DFT results

Compound; Space group; Case; Functional; Remark; IP [eV]
Sc2Se2Te; Immm; (100) surface, 7.8 Å film; LDA; -; 5.14
BaLi2Sb2Sr; P-3m1; (11-20) surface, 4.8 Å thick film; LDA; -; 3.39
WMoSSe3; Pm; sheet, 1 layer; rev-vdW-DF2; doubtful; 5.71
Cl6MnSnTl2; R-3; (10-10) surface, 8.6 Å thick film; HSE; not the ground state; 6.58
CdPb4S5; I4/m; (001) surface, 8.8 Å thick film; r2SCAN+rVV10; -; 4.78
CdIn4Sb4S; R3m; (11-20) surface, 9.1 Å film; r2SCAN+D3(BJ)-ATM; -; 4.95
Se10Sn4Ti; C2/m; freestanding sheet, 1 layer thick; HSE06+D3; -; 6.31
CuPt-ordered AsIn2P; -; (11-20) surface, 8.5 Å thick film; LDA; -; 5.25